Calculated properties

## low-k organosilicate glass (SiCOH) with a 2:3 CH3:Si ratio (Si27C18O45H54 supercell), reaction Si-CH3 + HBr → Si-Br + CH4 of one molecule with one Si-CH3 bond, site-averaged over 3 representative bonds
r²SCAN+rVV10 results
remark: barely checked against measurements; the glass is a bond-switching model; probably about 0.2 eV too low, to judge by coupled cluster on molecules; at some sites a higher saddle may lie on the way
TS energy (relative to the isolated molecule and bare glass): 1.44 eV
activation energy E_a from the lowest-energy pre-reaction state at the bond: 1.84 eV

## hafnon (HfSiO4), Mo substituting for Si (MoSi)
DD-RSH-CAM results
remark: less sure for a partly filled d or f shell
(2+/+) CTL above the VBM: 3.61 eV
(2+/+) CTL below the CBM: 5.26 eV
(+/0) CTL above the VBM: 4.41 eV
(+/0) CTL below the CBM: 4.45 eV
(0/-) CTL above the VBM: 6.03 eV
(0/-) CTL below the CBM: 2.83 eV